When a surface Mo atom (bonded to 10 Mo, and to O of the adsorbate; 0.1 Å above the adsorbate-free surface's top heavy atom; one of 2 alike) beside intact adsorbed BuPO3H2 on clean (110) surface of molybdenum (coverage = 0.65/nm2) is calculated with r2SCAN+rVV10, the smallest bonded Mo–Mo distance is 2.66 Å, the largest bond length d(Mo–Mo) is 3.18 Å and the r(Mo_surf–O_ads) is 2.25 Å.